Calculated properties

amorphous InGaZnO4 with a surface OH density of 6.9 nm⁻², surface O atom (bonded to Ga and In, and to Ga of the adsorbate; 0.4 Å below the adsorbate-free surface's top heavy atom) beside the adsorbed product of the step O-GaEt2* + H2O → O-GaEt(OH)* + C2H6 (earlier: GaEt3 binds at O-H and loses Et as C2H6), adsorbed at a surface density of 0.86 × 10¹⁴ per cm²; r2SCAN+rVV10 (remark: one small patch, and a learned potential made the glass; the surface is metastable, as it has a lower form; the product may have lower forms); O–Ga bond length: 1.95 angstrom; O–In bond length: 2.08 angstrom; length of the O-Ga bond to the adsorbed species: 1.88 angstrom
HCl adsorbed on Cl-terminated Si(100)-(2×1) with one Cl per dimer atom, coverage 0.85 × 10¹⁴ cm⁻², molecular state; RPBE-D3//r2SCAN+rVV10 (remark: not checked against measurements); E_ads (negative for stable adsorption): -0.14 eV
a Si dangling bond (backed by three N) near the interface of SiO2 on Si3N4, 2.0 Å into the amorphous Si3N4 from interface 1; HSE06 (remark: one site in one model; this method missed its lab check); (+1/0) charge transition level above the VBM of amorphous Si3N4: 1.11 eV; CTL (+1/0) depth below the a-Si3N4 CBM: 3.34 eV; (+1/0) charge transition level above the VBM of amorphous SiO2: 3.53 eV; CTL (+1/0) depth below the a-SiO2 CBM: 3.95 eV; (0/-1) charge transition level above the VBM of amorphous Si3N4: 2.78 eV; CTL (0/-1) depth below the a-Si3N4 CBM: 1.66 eV
gas-phase ion-pair formation e⁻ + W(CO)4(SMe2) → W(CO)4⁻ + Me2S⁺ + e⁻; r2SCAN-D4//ωB97X-D3(BJ) (remark: not checked against measurements); thermochemical threshold at 0 K: 7.99 eV
α-PbO2-type TiO2 with 2 Pb for Ti and 2 O vacancies in 8 formula units, most stable of the configurations tested, unstressed, P1 space group; HSE06 on r2SCAN+rVV10 geometries (remark: not checked against measurements; the α-PbO2-type cell is probably only metastable; the α-PbO2-type cell is partly reconstructed; the α-PbO2-type cell's phonons weren't tested); calculated E_gap: 3.32 eV
layered hexagonal (held flat) AlN with Sc on 50% of the cation sites, clamped to the wurtzite phase's (0001) plane at 0% biaxial strain, one quasi-random Al24Sc24N48 cell; HSE06 on r2SCAN+rVV10 geometries (remark: not checked against measurements); energy relative to the wurtzite film: 77.1 meV per formula unit
a-HfO2/a-SiO2 MIM structure (TiN(001) electrodes, added O dose of 1.7 × 10¹⁴ atoms/cm²), N atom (bonded to 5 Ti at 2.08 to 2.14 Å; in the electrode's outer plane against the amorphous SiO2) in a stack; r2SCAN ΔSCF (remark: atoms' shifts narrowly missed their lab check; one small model of the interface); binding energy of the nitrogen 1s core level from the Fermi energy, calibrated using one experimental line: 396.56 eV; ΔBE (N 1s, vs. electrode-interior mean): -0.61 eV
neutral Cu atom interacting with a neutral W atom in vacuum, lowest electronic state found, interaction energy divided by the bare nuclear Coulomb repulsion; scalar-relativistic r2SCAN (remark: not checked against measurements); V(r)/[Z₁Z₂e²/(4πε₀r)] at a separation of 0.8 Å: 0.0107; V(r)/[Z₁Z₂e²/(4πε₀r)] at a separation of 0.9 Å: 0.00707
O2 as a molecular interstitial in an amorphous oxide with cation composition Ga:Zn = 2:1, site next to a void, relaxing at q = 0 to triplet O2 with no O–metal bonds; r2SCAN (remark: a learned potential made the glass; not checked against measurements, and a related check on crystals missed; one site in one model); transition level (0/2−) below E_c: 0.44 eV; acceptor level (0/1−) below E_c: 0.61 eV; double acceptor level (1−/2−) below E_c: 0.27 eV
amorphous Al2O3 with 7.2 OH per nm², F atom (bonded to Cl; one of 2 alike) of intact adsorbed ClF3, coverage 0.90 per nm²; r2SCAN ΔSCF on r2SCAN+rVV10 geometries (remark: not checked against measurements; one small patch, and a learned potential made the glass; the surface is metastable, as it has a lower form; at best metastable, as a reacted form is lower; less sure, as electrons probably drifted into a level that the hole pulls down); F 1s core-level binding energy shift ΔE_B referenced to F in the 1.71 Å F–Cl bond of the free ClF3 molecule: -1.57 eV; final-state (screening) part of the F 1s shift (relative to F bonded to Cl in gaseous ClF3, 1.71 Å from its heavy neighbour): -1.75 eV
isolated slab with 8 metal-atom layers built from bulk ferroelectric Pca21 Hf0.5Zr0.5O2 in the (101) orientation, polar axis c, Hf and Zr in alternate planes, in-plane lattice relaxed, with areas as cut, with 1 × (OH⁻ added on the positive face and H⁺ added on the negative face) per 37 Å² cell; r2SCAN+rVV10 (remark: not checked against measurements); ⟨q_Bader⟩ of cations in cation layer 1 (numbered from the surface that P points to): 2.60 e; ⟨q_Bader⟩ of cations in cation layer 2 (numbered from the surface that P points to): 2.65 e; ⟨q_Bader⟩ of cations in cation layer 3 (numbered from the surface that P points to): 2.67 e; ⟨q_Bader⟩ of cations in cation layer 4 (numbered from the surface that P points to): 2.67 e; ⟨q_Bader⟩ of cations in cation layer 5 (numbered from the surface that P points to): 2.67 e; ⟨q_Bader⟩ of cations in cation layer 6 (numbered from the surface that P points to): 2.67 e
gaseous RuCp(CO)2⁻, singlet, anion of: dicarbonyl(cyclopentadienyl)ruthenium; ωB97X-D3(BJ); distance from the Ru centre to the nearest ligand C atom: 1.827 angstrom; longest Ru–C distance from the central atom to a ligand: 2.303 angstrom; angle between two Ru–C bonds: 87 deg; carbon–ruthenium–cyclopentadienyl angle: 136 deg